Calculated properties

RPBE predicts that Ga diffusion along the Σ11 symmetric tilt grain boundary of fcc Ir with boundary plane (113) and tilt axis [1-10] (remark: the same calculation in r2SCAN missed its lab check) has a ΔE_seg (reference: most stable solute site in bulk Ir, negative = segregation favored) of -0.32 eV.

DFT (r2SCAN) gives Ru diffusion along the Ir(111)/Ti-terminated TiN(111) coincidence interface (matched at 16:13 surface cells, rotated by 13.9°, TiN strained by 0.8% and 0.8%) (remark: this method missed its lab check; an idealized interface; metastable, as the host can rebuild around the defect; not relaxed in its magnetic state) a ΔE_seg (reference: most stable solute site in bulk Ir, negative = segregation favored) of 0.04 eV.